At the PBEsol level, La3Zn2Ga (P4/mmm) (+1.5% biaxial strain in the (100) plane) shows a cell volume per atom of 25.5 Å³ per atom. At the r²SCAN level, SrMg2Ti2O7 (Imm2) (-1% axial strain in the [100] direction) shows a cell volume per atom of 11.1 Å³ per atom. At the PBEsol level, CaLaZn3In (P3m1) (using the BaLaZn3In cell parameters) (remark: without LO-TO splitting) shows a highest optical phonon frequency at Γ of 163 1/cm. At the vdW-DF-cx level, CaMgIn (P4/nmm) (at 1 GPa) shows a N(E) within ~0.2 eV of E_F of 0.447 states/eV per atom.